According to HSE, Al on In's site with added F near the interface of amorphous HfO2 on amorphous In2O3 (3.0 Å into the amorphous In2O3 from interface 1) (remark: one site in one model; includes a wider rearrangement of the stack; not checked against measurements) has a binding energy relative to interstitial F 5.8 Å into amorphous In₂O₃, bound positive, Fermi level at the amorphous In₂O₃ conduction band edge of 0.91 eV.